Simulation summary

compound & symmetry & case & method & remark & result \\
\hline
reaction Si2Cl6* → 2 SiCl3* on Si-terminated CoSi2(111) precovered with 3.4 acac per nm² & - & 1.49 nm² cell, acac: acetylacetonate & rev-vdW-DF2 & this method missed its lab check on clean surfaces' barriers; the layer has a lower arrangement that the search missed; counts from the reactant's rearranged layer; the top may be too high, as its layer is in a higher form than the reactant's; the barrier may be too low, as DFT didn't follow the whole path & saddle-point energy with respect to the gaseous reactant 1.04 eV \\
ordered Hf0.5Zr0.5O2 & No. 7 & La-W pair (La(Hf)–W(Hf)), polar orthorhombic phase, Hf and Zr in alternate (001) planes, charge -2, spin 3/2, about C1 symmetry, nucleus: O with 2 Zr at 2.06 to 2.19 Å, 1 W at 2.16 Å and 1 La at 2.47 Å, 2.16 Å from the atom with the most spin & r2SCAN on HSE06 geometries & - & ¹⁷O quadrupole coupling constant -1.38 MHz; Voronoi spin population of the atom 0.082 electrons \\
ordered AlSb0.75As0.25 & No. 215 & Te-for-Sb substitution, an ordered alloy & r2SCAN+rVV10 with HSE06 band edges & this method missed its lab check & highest stable charge state 1 e; lowest stable charge state 0.00 e \\
AlI* → Al* + I* step on Al/Rh-terminated RhAl(110) carrying a preadsorbed phosphorus density of 7.9 per nm² & - & 1.01 nm² cell & harmonic transition-state theory on optB88-vdW//rev-vdW-DF2 & the same calculation in rev-vdW-DF2 missed its lab check on clean surfaces' barriers; the surface itself rearranges; the layer rearranges into a lower form than its reference; the layer has a lower arrangement that the search missed; counts from the reactant's rearranged layer; the search may have missed a lower arrangement of the layer & log10 of the forward rate constant in s⁻¹ at 200 °C -2.9; log10 of the forward rate constant in s⁻¹ at 300 °C -0.2; log10 of the forward rate constant in s⁻¹ at 400 °C 1.6 \\
fluorinated anatase TiO2(001) (4.7 nm⁻² terminal F) after O→F exchange of 4.7 O nm⁻², 2 F per O & - & removal of one surface atom as TiF4(g), 1.28 nm² cell & rev-vdW-DF2//r2SCAN+rVV10 & not checked against measurements; a rebuilt layer, which a real surface needn't reach; an upper bound & energy cost of removal at the easiest site found, with any ligands abstracted from the surface 3.05 eV \\
nitrided SiO2 on the polar faces of 4H-SiC & - & O vacancy (charge +2; 2.3 Å into the amorphous SiO2 from the interface at the C face (000-1) of 4H-SiC; nearest its centre are Si at 2.0 Å, O at 2.0 Å and O at 2.3 Å) in a stack & PBEsol on HSE06 geometries & atoms' shifts narrowly missed their lab check; one small model of the interface & defect-induced initial-state O 1s core-level shift for one atom 3.5 Å from the defect center 1.00 eV; defect-induced initial-state Si 2p core-level shift for one atom 3.5 Å from the defect center 1.17 eV; defect-induced initial-state N 1s core-level shift for one atom 3.7 Å from the defect center 0.62 eV; defect-induced initial-state Si 2p core-level shift for one atom 3.8 Å from the defect center 0.71 eV; defect-induced initial-state O 1s core-level shift for one atom 4.0 Å from the defect center 1.06 eV \\
F-decorated α-quartz SiO2(0001), 9.7 F per nm² & - & etch step (*O)SiF3 + F(g) → *O• + SiF4(g) (F• breaking the last Si-O back bond, from the Si side; once the site has reacted with 1 HF), 1.44 nm² cell & RPBE//r2SCAN+rVV10 & not checked against measurements & binding energy of the reactant on the surface before reaction (negative if bound) -0.01 eV; energy change of reaction, separated reactants to products after desorption -1.50 eV; energy of the adsorbed product state with respect to the separated reactants -1.28 eV; ΔE_des of the gaseous product -0.22 eV \\
bare monoclinic HfO2(001) & - & intact adsorbed InMe3, coverage 0.95 per nm² & r2SCAN on r2SCAN+rVV10 geometries & the surface is metastable, as it has a lower form & adsorption-induced vacuum level shift ΔE_vac (relative to the surface without adsorbate) -0.65 eV \\
4H-SiC & P63mc & Ga on Si's site next to Sc on Si's site, 4H polytype, charge -1, spin 1/2, on the hexagonal site of Si and the quasi-cubic site of Si, about Cs symmetry, nucleus: Ga with 4 C at 1.98 to 2.00 Å, part of the defect, 2.0 Å from the atom with the most spin & DD-PBE0 on HSE06 geometries & the isotropic part lacks core polarization & isotropic hyperfine parameter a(⁶⁹Ga) -80.9 MHz; ⁶⁹Ga anisotropic hyperfine parameter b (A∥ = a + 2b) 4.27 MHz \\
reaction of adsorbed Ir(CH2CHCH2)(CO)3 with adsorbed O to give adsorbed Ir(CO)3 and adsorbed CH2CH(CH2)O on Ir(211) pre-covered with 7.7 O atoms per nm² & - & 1.82 nm² cell & rev-vdW-DF2 & this method missed its lab check on clean surfaces' barriers; the clean surface was searched harder than the layer; an earlier saddle may be higher; the clean surface's cell may differ in width; the clean surface's value is doubtful & change in transition-state energy from the clean surface, with both energies relative to the gas 2.77 eV \\
the reaction CH3OH* → CH2OH* + H* on Rh(111) precovered with 11.9 O per nm² & - & 1.01 nm² cell & harmonic transition-state theory on RPBE//rev-vdW-DF2 & the barrier may be too high, as the path starts above the reactants' lowest state & log10 of the forward rate constant in s⁻¹ at 200 °C 1.4; log10 of the forward rate constant in s⁻¹ at 300 °C 3.4; log10 of the forward rate constant in s⁻¹ at 400 °C 4.9 \\
initially clean Al(100) with 18.9 Cl atoms added per nm² & - & recoil ejection of AlCl2 from the surface, kick along the outward normal to the group AlCl2 as a whole, which has 2 Al-Cl bonds to the surface and whose Al lies 1.30 Å below the highest atom, 1.27 nm² cell at 0 K, one trajectory after a recoil of 2.353 eV & r2SCAN molecular dynamics & may be off, as the trajectory didn't conserve energy well & polar emission angle of AlCl3 on clearing the surface 45 °; lateral kinetic energy of AlCl3 as it clears the surface 0.09 eV; internal kinetic energy of AlCl3 at the moment of escape 0.08 eV; lattice kinetic energy as the departing AlCl3 clears the slab 1.20 eV; max. displacement in the slab as the AlCl3 group gets clear 2.51 Å \\
a-InGaZnO (In:Ga:Zn = 4:1:1) & - & O atom (bonded to 4 In; 3.80 Å from the defect) at interstitial H (charge +1; as a hydroxyl; nearest metals In at 2.7 Å, Zn at 2.7 Å, Zn at 2.8 Å, In at 2.8 Å and In at 2.9 Å) & LAK on r2SCAN geometries & such values missed their lab check; a learned potential made the glass & ¹⁷O NMR quadrupolar coupling parameter C_Q -2.47 MHz \\
clean NiSi(010) (Pnma setting, b the shortest axis) & - & surface Ni atom (bonded to 4 Si, and to I and Ti of the adsorbate; 0.2 Å above the adsorbate-free surface's top heavy atom) beside reacted TiI4 (split into I2Ti (on Ni and Si), I (on Si) and I (on Ni)), coverage 0.89 per nm² & r2SCAN on r2SCAN+rVV10 geometries & the thin slab distorts; the surface is metastable, as it has a lower form; other products may be lower & initial-state Bader charge of Ni (no core hole) -0.44 e; Bader charge of Ni with the core hole (hole charge included) -0.06 e \\
bare β-Si3N4(0001) & - & F atom (in BF2; bonded to B) of reacted BF3 (split into BF2 (on N and Si) and F (on Si)), coverage 0.67 per nm² & r2SCAN ΔSCF on r2SCAN+rVV10 geometries & not checked against measurements; the surface is metastable, as it has a lower form; other products may be lower & F 1s BE shift (reference: F attached to B in BF3 vapor) -1.02 eV; ΔBE_initial(F 1s) vs. F bonded to B in BF3(g) 0.76 eV; final-state contribution to the F 1s core-level shift relative to F bonded to B in gas-phase BF3 -1.78 eV \\
a-InGaZnO (In:Ga:Zn = 1:2:1) & - & O atom (neighbours Zn at 1.94 Å (which has 4 O), Ga at 1.99 Å (4 O), In at 2.10 Å (4 O), Zn at 2.11 Å (5 O); 2.41 Å from the defect) at an O vacancy (charge +2; the missing O was bonded to 1 In, 1 Ga and 1 Zn; nearest metals Zn at 2.5 Å, In at 2.8 Å, Ga at 2.9 Å, Ga at 3.2 Å and Zn at 3.3 Å), 1 eV broadening, energy scale calibrated to ZnO's measured peak & r2SCAN with a full core hole & not checked against measurements; a learned potential made the glass & absolute height of the 1st of 2 peaks in the oxygen K-edge absorption spectrum 1.47 Mb; σ_peak (O K-edge, 2nd of 2 peaks) 0.65 Mb \\
SiH2I2/Si(100)-(2×1) with NH2 and H on opposite ends of each dimer and every NH2 on the same side of the row & - & coverage 0.85 per nm², reacted: split into SiH2I (on N) and I (unbound), 1 I-Si bond opened & HSE06-D3//r2SCAN+rVV10 & not checked against measurements; other products may be lower & E_ads for reactive adsorption from the gas phase (negative if exothermic) -0.99 eV \\
C & No. 227 & Al-H pair (Al(C)–H(i)), net spin 1 μB at charge -1 and 0 μB at charge -2 & DD-r2SCAN & the pair isn't bound at some charges; such barriers missed their lab check, and real ones can be far lower & electron capture barrier Eb (classical, CCD, initial charge state q = -1) 0.06 eV; Marcus barrier for conduction-band electron capture by the -1 charge state 0.09 eV \\
HI adsorbed on the clean m-ZrO2(-111) surface & - & coverage 0.75 per nm², intact & HSE06-D3//r2SCAN+rVV10 & not checked against measurements; at best metastable, as a reacted form is lower in r2SCAN+rVV10 & adsorption energy (negative if bound) -0.63 eV \\
amorphous phase of GeS2 & - & one Ne atom, at one cell's lowest site, centred 3.21 Å from the nearest atom of the undisturbed glass, closest contact Ne to S 3.21 Å & PBE0-D3(BJ) on r2SCAN+rVV10 geometries & not checked against measurements; a learned potential made the glass & solution energy E_sol (gas-phase reference, negative = bound) -0.06 eV \\
first-order saddle point on the gas-phase potential energy surface for Al(CH3)3 + HOSiH2OSiH2OH → Al(OSiH2OSiH2OH)(CH3)2 + CH4 & - & singlet path; path: direct proton transfer from the second OH; second reactant: a molecular model of a pair of neighbouring silanols; surface modeled: silica & ωB97X-D3(BJ) & - & forming Al–O bond length 1.89 Å; Mayer bond order of the incipient Al···O bond 0.58; forming H–C bond length 2.44 Å; Mayer bond order of the incipient H···C bond 0.04; forming H–O bond length 3.09 Å; Mayer bond order of the incipient H···O bond 0.00 \\
wurtzite GaN & No. 186 & Ca-Ge pair (Ca(Ga)–Ge(Ga)), charge +1, spin 1/2, about C1 symmetry, nucleus: N with 4 Ga at 1.92 to 1.96 Å, 2.88 Å from the atom with the most spin & HSE06 hybrid DFT & - & local p-channel spin population (PAW-sphere projection) 0.045 electrons \\
van der Waals heterostructure of monolayer SnSe2 on polar monolayer Ga2Se3 (α-In2Se3 structure) & - & 1×1 on 1×1 cells, the polar layer strained to fit, as the polar layer's dipole switches from away from SnSe2 to toward it & HSE06-D3(BJ) on r2SCAN+rVV10 geometries & not checked against measurements & electrostatic potential step change, top minus bottom vacuum 2.549 V \\
MoO(C6H6)* → Mo(C6H6)* + O* on Mo(110) with 10.7 × 10¹⁴ O atoms/cm² present beforehand & - & 1.12 nm² cell & rev-vdW-DF2 & the layer has a lower arrangement that the search missed; the barrier may be far too high, as the path may not begin at the reactant's lowest pose; the layer rearranges into a higher form than its reference, and a lower one may exist & Mo-O bond length in the transition state (breaking bond) 2.88 Å; magnitude of the TS imaginary frequency with the slab atoms held fixed 62 cm-1; net adsorbate charge at the transition state from Bader analysis -0.53 e; ZPE correction to the forward barrier -0.04 eV \\